First-principles data

Formula, Symmetry, Case, Functional, Net moment [μB per atom]
monoclinic MoBaP2O8, "C2/m, No. 12", under biaxial strain of +1% in the (001) plane, LDA, 0.17